Li2CdGeSe4 (I-42m) / SevenNet-l3i5+D3(BJ) (machine-learned potential) / incompressibility 39 GPa
TaTe2 (P6_3/mmc) / PBE+D3(BJ) / density ρ 9.535 g/cc / average distance from each atom to its closest neighbor 2.786 angstrom / unit cell dimension a 3.646 angstrom / length of lattice vector c 13.20 angstrom / average Te-site bond length (3 nearest neighbors) 2.786 angstrom; vs lab value: TaTe2 (C2/m): density = 9.4 g/cm³
CuGeO2 (P4/nmm), 7.5 GPa / SevenNet-l3i5 (machine-learned potential) (remark: doubtful: it relaxed to a cell whose proportions differ from the given one's by over 8%) / cell volume per atom 13.1 Å^3/atom
ordered Sn0.6Ge0.4 (P4/mbm), uniaxially strained by +0.5% along [110] / DFT (LDA) / density of states N(E) averaged over approximately E_F ± 0.2 eV 0.470 states/eV per atom / energy relative to the unstrained structure 0.094 meV/atom / uniaxial stress (+ tensile, − compressive) 0.257 GPa
Chevrel-phase NaMo6Se8, 4 GPa / r²SCAN+rVV10 / density of states N(E) averaged over approximately E_F ± 0.4 eV 0.498 states/eV per atom
TaW3 (P2/m) / DFT-PBE / ΔE_f -0.08 eV per atom
Pb2MnS3 (C2/m), under biaxial strain of +0.8% in the (100) plane / MACE-MPA-0 (machine-learned potential) / energy relative to the unstrained structure 0.608 meV/atom / mean in-plane stress σ_∥ (positive = tensile) 0.525 GPa
ordered Ga0.5AlIn0.5O3 (R3), applied [1-100]–[0001] shear of +0.75% / PBEsol+D3 / theoretical band-gap energy 3.19 eV
TiV2NbO8 (Cmmm) / DFT-PBEsol / magnetic moment 0.25 μB per atom
ordered Cd0.5Zn0.5S0.5Se0.5 (R3m) / DFT-PBEsol / unit cell dimension a 4.047 angstrom / length of lattice vector c 19.87 angstrom / density ρ 5.105 g/cc / average distance from each atom to its closest neighbor 2.398 angstrom
TlAlSiO4 (P63) / SevenNet-l3i5 (machine-learned potential) / ΔE_f -2.51 eV per atom
In5B2N7 (R3m) / PET-OMat-S (machine-learned potential) / lowest zone-center optical phonon frequency (negative if imaginary) -253.1 cm⁻¹
MoNbRu2 (P4/mmm) / DFT-PBEsol / density ρ 10.92 g/cc / average distance from each atom to its closest neighbor 2.735 angstrom / unit cell dimension a 3.981 angstrom / length of lattice vector c 3.750 angstrom / average Mo-site bond length (14 nearest neighbors) 2.903 angstrom
SiC (P-6m2) / DFT-PBE / density of states N(E) averaged over approximately E_F ± 0.2 eV 0.284 states/eV per atom / average Fermi velocity 10.78 10⁵ m/s
PtRu2Ni (P-6m2) / DFT-PBEsol / theoretical band-gap energy 0.00 eV
HfNb2N3 (I4/mmm), on the lattice of HfZr2N3 / DFT (r2SCAN) / density of states N(E) averaged over approximately E_F ± 0.2 eV 0.371 states/eV per atom